r²SCAN with HSE06 band edges run on ordered PbZr0.8Ti0.2O3 (Cm), Ti monovacancy, growth conditions giving the lowest defect formation energy (remark: further charges may be stable) finished: formation energy for EF in the middle of the band gap = 0.04 eV
r²SCAN with HSE06 band edges run on aragonite-type PrBO3, interstitial B (remark: further charges may be stable) finished: emission FWHM at 300 K for hole capture in charge state +1 = 0.89 eV
hybrid DFT (HSE06) run on CaMgGe (Pnma), interstitial Ca (remark: further charges may be stable) finished: (2+/+) CTL above the VBM = 0.24 eV, (2+/+) CTL below the CBM = 0.05 eV, (+/0) CTL above the VBM = 0.28 eV, (+/0) CTL below the CBM = 0.01 eV
DD-RSH-CAM run on SmOF (R-3m), F monovacancy (remark: further charges may be stable; 4f levels left out) finished: (+/0) CTL above the VBM = 6.11 eV, (+/0) CTL below the CBM = 1.89 eV, (0/-) CTL above the VBM = 6.70 eV, (0/-) CTL below the CBM = 1.30 eV
r²SCAN+rVV10 run on Ca4MgSe5 (R-3m), (10-17) surface, a half layer of Mg termination above Se finished: direction-averaged surface stress (tensile positive) = 0.1 N/m
r²SCAN with HSE06 band edges run on rhombohedral Ca3SiO5, Cl atom occupying an O lattice site, under growth conditions most conducive to the defect, on the 3a site at (0, 0, 0.83) (remark: further charges may be stable; The perfect crystal gains by a distortion that a defect or a carrier set off in another calculation, so it is probably unstable at 0 K, and these numbers are for the undistorted form) finished: defect formation energy ΔHD,q (q = +1, EF = EV) = -1.96 eV, defect formation energy ΔHD,q (q = 0, EF = EV) = 2.79 eV
hybrid DFT (HSE06) run on orthorhombic YF3 (Pnma), Al interstitial migration, q=+3 finished: migration energy barrier along the [0 1 0] direction = 2.17 eV
DFT (r2SCAN) run on La3SiN4F (Pnma), (100) surface, NF termination above 2 La finished: outward relaxation of surface N atoms relative to the slab center = -0.14 Å, outward relaxation of surface F atoms relative to the slab center = -0.12 Å
r²SCAN with HSE06 band edges run on Zn4B6O13 (I-43m), Zn vacancy finished: zero-phonon line (ZPL) for electron capture at q = -1 = 2.85 eV, dFC (electron capture, initial charge state -1) = 1.45 eV, average phonon energy for electron capture in charge state -1 = 112 meV, Huang–Rhys factor S (lower bound, electron capture, q = -1) = 12.9, classical ΔEb for nonradiative electron capture at charge -1 = 0.34 eV, emission peak energy for radiative electron capture in charge state -1 = 1.40 eV
r²SCAN+U run on Ba2NiRhO6 (Fm-3m), (110) surface, 2 O termination above Ba2NiRhO2 finished: surface energy σ = 1.1 J m⁻²
hybrid DFT (HSE06) run on Mo(S0.6285Se0.3715)2 (R3m), random alloy finished: energy of the lowest conduction band near the k-point (0.33, 0.33, 0) above the valence-band top = 1.47 eV, energy of the lowest conduction band near the k-point (0.33, 0.34, 0.5) above the valence-band top = 1.49 eV
DFT (r2SCAN) run on ScIn(PO4)2 (I-4m2), (100) surface, 2 O termination above ScInP2O4 finished: outward relaxation of surface O atoms relative to the slab center = -0.01 Å
r²SCAN+rVV10 with HSE06 band edges run on CdIn4P4Se (R3m), Se monovacancy finished: zero-phonon line (ZPL) for electron capture at q = +2 = 0.75 eV, dFC (electron capture, initial charge state +2) = 0.72 eV, average phonon energy for electron capture in charge state +2 = 12 meV, Huang–Rhys factor S (lower bound, electron capture, q = +2) = 58.6, classical ΔEb for nonradiative electron capture at charge +2 = 0.00 eV
hybrid DFT (HSE06) run on ordered Cd0.5Zn0.5Te (I-42d), Li atom occupying a Cd lattice site finished: (0/-) CTL above the VBM = 0.05 eV, (0/-) CTL below the CBM = 1.83 eV
r²SCAN+rVV10 with HSE06 band edges run on BaTe2 (I4/mcm), Br atom occupying a Te lattice site finished: N_unpaired (q = +1) = 0.00, N_unpaired (q = 0) = 1, N_unpaired (q = -1) = 0.00
hybrid DFT (HSE06) run on ordered AgAlSe0.5S1.5 (C2), Al monovacancy (remark: further charges may be stable) finished: (0/2-) CTL above the VBM = 1.34 eV, (0/2-) CTL below the CBM = 1.58 eV, (2-/3-) CTL above the VBM = 1.84 eV, (2-/3-) CTL below the CBM = 1.07 eV
DD-RSH-CAM run on B-type Y2O3, Mg atom occupying an Y lattice site, 4i position, fractional coordinates 0.47, 0, 0.19 (remark: further charges may be stable) finished: (+/-) CTL above the VBM = 1.64 eV, (+/-) CTL below the CBM = 5.28 eV
DFT (r2SCAN) run on AgAs3O8 (C2/m), (110) surface, ending in half a plane of AgAs over 2 O, from the bulk band edges finished: ionization potential = 6.4 eV
hybrid DFT (HSE06) run on AuOF (R-3), Cl atom occupying an O lattice site finished: (+/0) CTL above the VBM = 2.30 eV, (+/0) CTL below the CBM = 0.93 eV
r²SCAN with HSE06 band edges run on barium tetragermanate-type BaSi4O9 (P321), K atom occupying a Ba lattice site (remark: further charges may be stable) finished: N_unpaired (q = 0) = 1, N_unpaired (q = -1) = 0.00
r²SCAN+rVV10 run on AgCuInGaTe4 (I-4), (101) surface, Te termination above Ga, from the bulk band edges finished: electron affinity = 4.5 eV
r²SCAN+rVV10 with HSE06 band edges run on Zn2Sn2As3P (C2), C on P's site finished: (0/-) CTL above the VBM = 0.02 eV, (0/-) CTL below the CBM = 0.95 eV
hybrid DFT (HSE06) run on T2-MgAl2C2, C-on-Al antisite defect finished: (+/0) CTL above the VBM = 1.68 eV, (+/0) CTL below the CBM = 0.82 eV
r²SCAN with HSE06 band edges run on BaSi7N10 (Pc), S atom occupying a N lattice site, under growth conditions most conducive to the defect, on the 2a site at (0.22, 0.16, 0.34) (remark: further charges may be stable) finished: formation energy for EF in the middle of the band gap = 2.42 eV
hybrid DFT (HSE06) run on chalcopyrite CdSiP2, Co atom occupying a Cd lattice site finished: (0/-) CTL above the VBM = 1.55 eV, (0/-) CTL below the CBM = 0.46 eV
r²SCAN with HSE06 band edges run on MgGeTeO6 (P-31c), Ge-on-Mg antisite defect (remark: further charges may be stable) finished: zero-phonon line for hole capture in charge state 0 = 2.98 eV, structural relaxation energy after a defect of charge 0 captures a hole = 0.92 eV, average vibrational quantum for hole capture by a center of charge 0 = 69 meV, lower-bound estimate of the Huang–Rhys parameter S for hole trapping in charge state 0 = 13.3, classical activation energy for non-radiative capture of a hole by the defect with charge 0 = 1.17 eV, emission maximum assuming radiative hole capture by a center of charge 0 = 2.07 eV
r²SCAN+rVV10 run on AgCuIn2Te4 (I-4), (110) surface, Te termination above AgIn, from the bulk band edges finished: ionization potential = 5.0 eV
r²SCAN+U run on Ni2Ge3O8 (C2/m), (110) surface, O termination above O and Ni finished: site-projected magnetic moment of the outermost Ni atoms = 1.64 μ_B
DFT (r2SCAN) run on Sc3PtSi3 (Pnma), dilute As solute (remark: it replaces Si; with a chemical potential of -1.2 eV for the replaced atom) finished: heat of solution ΔH_sol from the pure element = -1.68 eV
DFT (r2SCAN) run on Zn4MnS5 (Cm), (11-4) surface, ending in Zn4MnS5 over Zn4MnS5 finished: mean specific surface energy = 0.57 J m⁻², mean tensile surface stress τ (in-plane average) = 0.2 N/m
r²SCAN with HSE06 band edges run on LiCuO (I4/mmm), Mg atom occupying a Li lattice site finished: N_unpaired (q = +1) = 0.00, N_unpaired (q = 0) = 1
r²SCAN+rVV10 with HSE06 band edges run on MoS2 (P63/mmc), F on S's site (remark: The perfect crystal gains by a distortion that a defect or a carrier set off in another calculation, so it is probably unstable at 0 K, and these numbers are for the undistorted form) finished: emission linewidth at 300 K for electron capture by the +1 charge state = 0.30 eV